First-principles data

| formula | symmetry | case | functional | mean density of states in a window of roughly ±0.2 eV centred on EF [states/eV per atom] |
|---|---|---|---|---|
| Ni2GeSi | P21 | (100) surface, 9.2 Å film | PBEsol | 0.373 |